Calculated properties

* (0001)-oriented β-Si3N4 with surface concentrations of 6.0 × 10¹⁴ NH2/cm² and 6.0 × 10¹⁴ NH/cm², Si atom (in I3Si; bonded to 3 I, and to N of the surface) of the adsorbed product of the step N-H* + SiI4 → N-SiI3* + HI, surface concentration Γ = 0.67 nm⁻²: r2SCAN+rVV10 (remark: the product may have lower forms) shortest Si–I bond 2.46 Å, longest Si–I bond 2.48 Å, Si(adsorbate)-N(surface) bond distance 1.67 Å, height above the topmost non-hydrogen atom of the adsorbate-free surface 1.7 Å